Calculated properties

[LDA] magnesium aluminum bromide (MgAlBr6) in Fm-3m: average volume per atom = 31.9 Å^3/atom